Simulation summary

Task: estimate the r2SCAN+rVV10 result for the reaction O-SiH3* + H2O2 → O-SiH2(OH)* + H2O (oxidant's insertion; following O-H* + SiH3(NiPr2) → O-SiH3* + HNiPr2; the grafted Si is bonded to one O of the surface) on α-cristobalite SiO$_2$(101) terminated by 4.9 non-geminal single silanol groups per nm² (slab model with a 1.63 nm² lateral cell).
Answer: length of the new Si-O bond in the product 1.64 Å and length of the new H-O bond in the product 0.97 Å

Q: What does r2SCAN+rVV10 give for the etch step (*Si)(*SiH)2Si(OH) + H2O(g) → (*Si)(*SiH)Si(OH)2 + *SiH2 (H2O breaking the Si-Si chain bond) on H/Si(110) at a coverage of one H on every top-layer Si atom (simulation box with 1.25 nm² in-plane area)?
A: The length of the new Si-O bond in the product is 1.65 Å and the length of the new Si-H bond in the product is 1.49 Å.

Q: What does r2SCAN+rVV10 give for the reaction O-H* + SiMe3Cl → O-SiMe3* + HCl (first ligand exchange) on (0001)-oriented α-Al$_2$O$_3$ with a hydroxylated surface, 15.3 bridge-bonded OH per nm² (slab model with a 1.37 nm² lateral cell)?
A: The length of the new Si-O bond in the product is 1.64 Å.

Task: estimate the r2SCAN+rVV10 result for the reaction O-H* + SiMe3Cl → O-SiMe3* + HCl (first ligand exchange) on hydroxylated monoclinic HfO$_2$($\bar{1}$11) with 2.3×10¹⁴ cm⁻² terminal and 2.3×10¹⁴ cm⁻² bridging OH groups (slab model with a 1.31 nm² lateral cell).
Answer: length of the new Si-O bond in the product 1.63 Å

Q: What does r2SCAN+rVV10 give for the reaction NH2* + PhCOOH → C7H5O2* + NH3 (PhCOOH = benzoic acid) on amorphous Si$_3$N$_4$ surface with 4.3 NH$_2$ nm⁻² and 4.3 NH nm⁻² (1.16 nm² of surface per supercell) (remark: its edge-sharing tetrahedra may be unusually reactive; one patch of a glass that a learned potential made; the slab has a lower form)?
A: The length of the new Si-O bond in the product is 1.67 Å.